First-principles data

Compound, Case, Functional, Remark, "log₁₀ δD (surface mass transport, cm³/s, 100 °C, along [100], stoichiometric)", "log₁₀ δD (surface mass transport, cm³/s, 300 °C, along [100], stoichiometric)", "log₁₀ δD (surface mass transport, cm³/s, 400 °C, along [100], stoichiometric)"
the Ir adatom on Si-terminated MnP-type IrSi(011), "ideal cut, lowest-energy termination", RPBE + transition-state theory with r²SCAN vibrations, "the same calculation in r2SCAN missed its lab check on pure metals' adatoms; the perfect crystal would probably distort at 0 K; a lower path may exist; the crystal distorts easily, so it may depend on the cell; may not be converged with the cell's size", -44.1, -31.9, -28.5